Crystal; Space group; Case; Method; Remark; Result
Ba2IrO4; I4/mmm; Ca substituting for Ba, 1 in 10; BEEF-vdW; doubtful: it includes the strain energy of another functional's geometry; energy of substitution 0.25 eV
(110) In2GeTe surface; I-42d; 9.0 Å film; r2SCAN+D3(BJ)-ATM+SOC; -; conduction band minimum below the vacuum level 3.79 eV
Al2In2AsSb3; P1; -; PET-OMAD-S+D3(BJ) (machine-learned potential); -; "Hill-averaged shear modulus GH 23.51 GPa; VRH Young's modulus 61.40 GPa; Hill-averaged Poisson ratio 0.306; Vickers hardness predicted by an empirical model 3.550 GPa; polycrystalline P-wave velocity 4.029 km s⁻¹; isotropic aggregate VS 2.131 km s⁻¹"
TiZrHf4N4O6; Cm; -; r²SCAN; -; "ρ 7.709 g/cm^3; mean nearest-neighbour (NN) spacing 2.052 angstrom; lattice parameter a 10.38 angstrom; lattice parameter b 3.985 angstrom; c-axis length 10.47 angstrom; lattice angle β of the conventional cell 90.58 °"